Calculations on an extra V atom in amorphous Ru72B28 (relaxed from the largest voids, mean over sites) with r2SCAN (remark: a learned potential made the glass) yield an electrons lost by V at its resting site (Bader analysis) of 1.21 e, a QTAIM atomic volume of V at the equilibrium position of 8.6 Å3, a m_V at the local minimum of 0 Bohr magnetons and a separation of the vanadium atom from its closest neighbor in the relaxed state of 2.27 Å. With r2SCAN, we obtain for a single interstitial V atom in a-Ta4N (relaxed from the largest voids, mean over sites) (remark: a learned potential made the glass) an electrons lost by V at its resting site (Bader analysis) of 0.35 e, a QTAIM atomic volume of V at the equilibrium position of 11.9 Å3, a m_V at the local minimum of 0 Bohr magnetons and a separation of the vanadium atom from its closest neighbor in the relaxed state of 2.18 Å. Calculations on V migration by the vacancy mechanism in NbB2 (P6/mmm) (on Nb's site, paired with a vacancy of Nb) with r2SCAN yield a Bader atomic charge of vanadium in the transition-state configuration of 1.13 e, a local magnetic moment on V in the transition state of 0 Bohr magnetons, a transition-state relaxation volume of -0.8 Å3, a d_min(V-B) at the TS of 2.23 Å and a d_min(V-Nb) at the TS of 2.49 Å.